Calculated properties

AlSiO3(OH) phase Egg, at a temperature of 600 K
functional: DFT-r2SCAN
phonon frequency at 50% of cumulative κ_lat (grain size 100 nm): 173 cm^-1
phonon frequency at 90% of cumulative κ_lat (grain size 100 nm): 491 cm^-1

dolomite-type BaSn(BO3)2, at a temperature of 600 K
functional: DFT-r2SCAN
phonon frequency at 50% of cumulative κ_lat (grain size 100 nm): 62 cm^-1
phonon frequency at 90% of cumulative κ_lat (grain size 100 nm): 229 cm^-1